{"formula": "NiWN₂", "sg": "P6₃/mmc", "xc": "r²SCAN", "bulk elastic modulus [GPa]": 296}